Calculated properties

## KLaSn₂O₆ (P4/mmm)
SevenNet-l3i5 (machine-learned potential) results
remark: without LO-TO splitting
maximum zone-center phonon frequency (no LO-TO splitting): 686 cm^-1

## ordered Mg₀.₂₅Zn₀.₇₅O (P3m1)
PBEsol results
V/N: 11.9 A^3/atom

## AlInO₃ (R3c)
SCAN results
reciprocal of the direction-averaged inverse hole effective mass: 2.748 m_0

## Co₂NiCu (Cm)
MACE-MPA-0 (machine-learned potential) results
heat of formation: 0.08 eV per atom

## Sn₅Pb₇Si₄ (P3m1)
PBEsol results
crystallographic density Dx: 6.771 g/cc
mean distance to the closest neighbouring atom: 2.728 angstrom
lattice parameter a: 4.480 angstrom
c lattice constant: 30.43 angstrom
⟨dNN⟩ (Pb site, 4-fold coordination): 2.859 angstrom

## BaSr2Ru3O9 (Cmmm), -4.5% biaxial strain in the (100) plane, other dimensions held
PBE results
mean distance to the closest neighbouring atom: 2.077 angstrom
minimum first-shell distance around Sr: 2.617 angstrom
distance from Sr to its farthest first-shell neighbor: 2.820 angstrom

## TaNbN2 (P-6)
PBEsol results
remark: without LO-TO splitting
maximum zone-center phonon frequency (no LO-TO splitting): 678 cm^-1

## In₂B₅AlN₈ (P3m1), (0001) plane strained biaxially by +2%
MACE-MPA-0 (machine-learned potential) results
V/N: 8.8 A^3/atom